crystal; symmetry; method; result
MgVNi2; P4/mmm; r²SCAN; "position of the reflectivity dip 700 nm; reflectance R(λ_dip) 51 %"
triclinic C12H14Cu3I3N4S; No. 2; r2SCAN+rVV10; computed E_gap 0.94 eV
Rb2CdP2O7; P21/c; r²SCAN; single-crystal elastic constant C46 -1.8 GPa
rhombohedral Fe4Co8Al3Si; No. 166; r²SCAN; density of states at the Fermi level 0.17 per eV per atom
triclinic BaAg2GeSeS3; No. 1; HSE06; "computed lowest direct bandgap 1.54 eV; computed band gap with SOC 1.45 eV"
ZnInCrS4; Imma; r²SCAN; "energy above the convex hull 28 meV/atom; cohesive energy per atom 3.66 eV/atom; mass per unit volume 4.34 g cm⁻³"
tetragonal Ca5Ag2Ge; No. 140; r²SCAN; ⟨ε2^inter⟩ (800–2500 nm) 34
Sr2GaNbO6; I4/m; r²SCAN; "size of the Ga NMR quadrupolar coupling CQ 1.39 MHz; highest nuclear quadrupole resonance frequency of gallium 0.697 MHz; Vzz at the Nb nucleus 0.43 ×10²¹ V/m²; ηQ(Nb) 0.00; size of the Nb NMR quadrupolar coupling CQ 3.30 MHz; highest nuclear quadrupole resonance frequency of niobium 0.550 MHz"